{"formula": "PbCdTe2", "sg": "R3m", "xc": "HSE03", "calculated band gap [eV]": 1.32}
{"formula": "CdZn4S2Se3", "sg": "Imm2", "case": "-3% biaxial strain in the (100) plane, other dimensions held", "xc": "PBEsol+D3(BJ)", "calculated band gap [eV]": 1.71}
{"formula": "Sc2FeVO6", "sg": "R3", "case": "-1.6% biaxial strain in the (0001) plane", "xc": "HSE06", "remark": "doubtful", "calculated band gap [eV]": 2.07}
{"formula": "Ba3Mg4Zn2Sb6", "sg": "P31m", "case": "-2.4% uniaxial strain along [11-20], other dimensions held", "xc": "M06-SX", "calculated band gap [eV]": 0.95}